DFT results

Crystal	Space group	System	Theory	Remark	E$_{vac}$ − E$_F$ [eV]	experiment
ZrHfN$_2$ (001)	I4$_1$/amd	d$_{slab}$ = 4.5 Å	PBE	-	2.8	-
Ni2TlS2	-	(101) film, about 7 Å thick, with Se for the outermost S	PBE	-	4.3	-
FeB-type TiSi	Pnma	(001) surface, 12.5 Å film	WC	-	4.1	-
TiZr (10-10)	P-3m1	d$_{slab}$ = 10.5 Å	PBEsol	-	3.9	-
Sn$_2$Au (001)	I4/mmm	d$_{slab}$ = 12.9 Å	rev-vdW-DF2	-	4.3	-
HfScSi (11-20)	P6$_3$/mmc	d$_{slab}$ = 4.7 Å	RPBE	-	3.1	-
CoFeMn (100)	Fmm2	d$_{slab}$ = 4.1 Å	PBEsol	-	4.1	-
WNbO4	Cmmm	(010) surface, 7.0 Å film	PBEsol	-	5.2	-
AlTi (10-10)	P-3m1	d$_{slab}$ = 7.7 Å	PBEsol	-	4.0	-
Ru$_2$NbTa (110)	P4/mmm	d$_{slab}$ = 6.4 Å	r²SCAN	-	4.6	-
B$_4$N$_2$PAs (11-20)	P3m1	d$_{slab}$ = 4.4 Å	LDA	-	5.4	-
NbHf$_2$N$_3$ (001)	Immm	d$_{slab}$ = 19.0 Å	PBE	-	3.1	-
Fe2P-type Pt$_2$Ge (10-10)	-	d$_{slab}$ = 11.8 Å	r²SCAN	-	5.1	-
HfTiH4	R-3m	(11-20) surface, 8.2 Å film	PBE	-	3.1	-
trigonal Te (0001)	-	d$_{slab}$ = 8.0 Å	PBEsol	-	5.0	Te (hexagonal, P3121): work function = 4.95 eV
Ta$_3$CN$_2$ (010)	Amm2	d$_{slab}$ = 4.6 Å	PBE	-	4.3	-
VTaNbC3	Imm2	(010) surface, 4.4 Å film	LDA	-	3.7	-
AlRe$_2$B$_2$ (110)	Cmmm	d$_{slab}$ = 5.9 Å	LDA	-	5.1	-
Pd	-	(001)-oriented film, roughly 10 angstroms thick	PBEsol	-	5.2	-
Fe$_6$LiGe$_4$ (0001)	R-3m	d$_{slab}$ = 6.4 Å	PBEsol	-	4.9	-
GeSb$_2$Se$_4$	-	iodine on the selenium site (site 4 of 4) in a sheet, site fraction 1/16	r2SCAN+rVV10	doubtful	4.8	-
Co	Fm-3m	(111) surface, 10.0 Å film	PBEsol	-	5.2	Co (fcc, Fm-3m): work function = 5 eV
rock-salt ScN (110)	Fm-3m	d$_{slab}$ = 7.9 Å	revPBE	-	2.5	-
θ-TaN	P-6m2	(11-20) surface, 8.8 Å film	PBE	-	4.5	TaN (phase not stated): work function = 4.3 eV (film, approximate, gate metal)